CaCrNpO6 [C2/c] by r2SCAN meta-GGA => magnetic moment 0.33 μB/atom